[PET-OMAD-S (machine-learned potential)] CaZrP (P4/nmm), (100) face, 6.2 Å film: specific surface energy = 1.18 J m-2
[HISS] RbScTe2 (R-3m), (11-20) face, 8.5 Å film (remark: doubtful: it includes the strain energy of another functional's geometry): specific surface energy = 0.37 J m-2